Ta4MoFe3 (space group Pmmm) was studied in r2SCAN, where its DOS at EF equals 0.66 per eV per atom.